r2SCAN+rVV10 gives InGe15Te31I in #1 (no spin) a density of 5.35 g/cm³ and a cohesive energy of 3.01 eV/atom.

r2SCAN meta-GGA gives Sn5As6 in #160 (no spin) a density of 6.14 g/cm³, a cohesive energy of 3.05 eV/atom and a states at Fermi level of 0.168 per eV per atom.

r2SCAN meta-GGA gives Ca4SnAs4 in #9 a density of 3.95 g/cm³ and a cohesive energy of 3.65 eV/atom.

r2SCAN meta-GGA gives Ir3Si4 in #62 a density of 11.20 g/cm³, an energy above competing phases of 237 meV/atom, a cohesive energy of 6.19 eV/atom and a states at Fermi level of 0.27 per eV per atom. Experiment gives it a density of 11.36 g/cm³ (Rh3Si4 type, powder, X-ray density).